| compound | space group | case | theory | remark | result |
|---|---|---|---|---|---|
| Ba3GeO | Imma, No. 74 | - | BEEF-vdW | - | cell volume per atom 31.8 Å^3/atom |
| Ti2TaW5 | C2/m | - | PBEsol | - | cell volume per atom 15.8 Å^3/atom |
| ordered Sc0.5In0.5N | R-3m, No. 166 | - | mTASK | - | orientationally averaged effective hole mass (harmonic average) 0.406 m0 |
| Ir2Si | Fm-3m, No. 225 | - | vdW-DF3-opt1 | - | bulk modulus B 265 GPa |
| In2Mg2S2Se3 | P-3m1, No. 164 | - | r²SCAN+D3(BJ)-ATM | - | enthalpy of formation -1.13 eV/atom |
| RuPbTeO6 | P312, No. 149 | (0001) biaxial strain, ε = -2% | HISS | - | net magnetization 0.22 μB per atom |
| Zn5MgS3Se3 | P3m1, No. 156 | (0001) biaxial strain, ε = +2.4% | HSE06 | - | calculated minimum direct band gap 2.743 eV |
| AlFe2 | I4/mcm, No. 140 | - | PBEsol | - | net magnetization 1.38 μB per atom |
| Zn3MgSe3Te | Amm2, No. 38 | (001) biaxial strain, ε = -1.5% | GAM | - | cell volume per atom 26.7 Å^3/atom |
| TiPSe | Immm, No. 71 | - | WC | doubtful: it includes the strain energy of another functional's geometry | enthalpy of formation -1.05 eV/atom |
| ScKS2 | P-3m1, No. 164 | - | BEEF-vdW | without LO-TO splitting | ω_max(Γ) 324 1/cm |
| ZnMg5S2Te4 | P3m1, No. 156 | - | PBEsol | - | bulk modulus B 43 GPa |
| Pb3SeTe2 | Immm, No. 71 | (001) biaxial strain, ε = +2% | SevenNet-l3i5 (machine-learned potential) | - | cell volume per atom 34.4 Å^3/atom |
| MgSi2 | R-3m, No. 166 | - | PBEsol | - | basal-plane ρλ 20.88 10⁻¹⁶ Ω m²; ρ_0λ along c 10.74 10⁻¹⁶ Ω m² |
| Ag2NaRbSe2 | P-3m1, No. 164 | keeping the KNaAg2Se2 lattice | M05-2X | - | calculated band gap 3.60 eV |
| antiperovskite Li3TeH | - | - | HSE12 | - | calculated band gap 3.89 eV |